Calculated properties

DFT-PBEsol predicts that Cu1 Mg1 Ni1 Y2 (space group Cmmm) has a mean atomic volume of 20.2 Å^3/atom.